Computed values

crystal & space group & method & result \\
\hline
monoclinic InAu$_2$Sr$_2$ & C2/c, #15 & r²SCAN & calculated band gap with spin-orbit coupling 0.00 eV \\
orthorhombic Rb$_2$TeSe$_2$ & Imm2, #44 & r²SCAN+rVV10 & distance to the next valence band 0.80 eV \\
tetragonal RuCoS$_2$ & P-4m2, #115 & r²SCAN+rVV10 & permittivity at 633 nm (ε1) 7.6; permittivity at 633 nm (ε2) 19 \\
monoclinic WCrSr$_2$O$_6$ & P2$_1$/c, #14 & r²SCAN+U & other spins edge below the valence band top 1.24 eV; other spins edge above the conduction band bottom 0.83 eV \\
cubic Rh$_3$YC & Pm-3m, #221 & r²SCAN & elastic constant (C11) 326 GPa; elastic constant (C12) 157 GPa; elastic constant (C44) 80.4 GPa \\
K3GdAs2S8 & C2/c & r²SCAN+rVV10 & mean spins with what they induce (Gd) 7 μB \\
monoclinic Cu$_2$IrY$_2$ & C2/m, #12 & r²SCAN & mean Bader charge (Y) 1.64 e; mean Bader charge (Ir) -1.74 e; mean Bader charge (Cu) -0.77 e \\
tetragonal IrRhSrSi$_2$ & I-4m2, #119 & r²SCAN & shear modulus 82.0 GPa; Young's modulus 194 GPa; Poisson ratio 0.19; density 8.14 g/cm³; hydrostatic bulk modulus 89.7 GPa; universal anisotropy index 1.0 \\
orthorhombic CdRbCsGe & Amm2, #38 & r²SCAN & volume 39.7 Å³ per atom \\
monoclinic SnAg$_2$BaSe$_2$S$_2$ & C2, #5 & r²SCAN+rVV10 & electrons per atom (filled shells, Sn 5p) 2.0; electrons per atom (filled shells, Se 4p) 4.8; band centre from the valence band top (filled shells, Se 4p) -3.38 eV; electrons per atom (filled shells, S 3p) 4.9; band centre from the valence band top (filled shells, S 3p) -3.53 eV \\
orthorhombic AgPt$_2$Mg$_3$ & Cmmm, #65 & r²SCAN & resistivity times mean free path along worst axis 18.1 ×10⁻¹⁶ Ω m² \\
tetragonal Sn$_4$Pd$_3$Sr$_2$Ge & P-4m2, #115 & r²SCAN & states at the Fermi level 0.38 per eV per atom \\
Fe7Ir & Im-3m & r²SCAN & calculated band gap 0.00 eV \\
monoclinic AmFe$_4$Gd$_3$O$_{12}$ & Pm, #6 & r²SCAN+U shifted to the HSE06 gap & refractive index at 589 nm (at 10° from b) 2.16; refractive index at 589 nm (at 35° from a) 2.19; refractive index at 589 nm (at 36° from c) 2.19 \\
K2CdI2Br2 & Ama2 & r²SCAN+rVV10 shifted to the HSE06 gap & refractive index at long wavelengths 1.83; electronic permittivity 3.35; refractive index at 589 nm 1.88; birefringence at long wavelengths 0.061; birefringence at 589 nm 0.074; Abbe number 23 \\
triclinic MoSmO$_4$Br & P-1, #2 & r²SCAN & volume 18.4 Å³ per atom \\